Ta3N5 (space group Imm2, #44) (+1.5% biaxial strain in the (001) plane) was studied in GGA-PBEsol, where its hole effective mass mh* harmonically averaged over directions equals 1.135 m₀, its elastic strain energy equals 8.425 meV/atom and its mean in-plane stress σ∥ (positive = tensile) equals 7.664 GPa.

Within GGA-PBE, AlSb (+3% biaxial strain in the (111) plane, other dimensions held) is found to have a hole effective mass mh* harmonically averaged over directions of 0.134 m₀, an elastic strain energy of 19.39 meV/atom and a mean in-plane stress σ∥ (positive = tensile) of 3.208 GPa. Measurements on unstrained AlSb (zincblende, F-43m) find a hole mass of 0.4 m_e (300 K).

ScAuTi2O6 (space group I-42m, #121) was studied in optB88-vdW, where its hole effective mass mh* harmonically averaged over directions equals 1.151 m₀.

Within GLLB-SC, ordered Cd0.25Zn0.75Te (space group P-43m, #215) is found to have a hole effective mass mh* harmonically averaged over directions of 0.214 m₀.